DFT results

Al4N3Ti6 in R-3m, rhombohedral
functional: r²SCAN
formation enthalpy: -1.2 eV per atom

CuF32Pa4Tl11 in Pm, monoclinic
functional: PBE0
formation enthalpy: -2.9 eV per atom